Q: What does r²SCAN+D3(BJ) give for W2VC2Si (Cm)?
A: The formation enthalpy is 0.07 eV/atom.

Q: What does r2SCAN give for Ba2TlAlO5 (Imma, No. 74)?
A: The formation enthalpy is -2.49 eV/atom.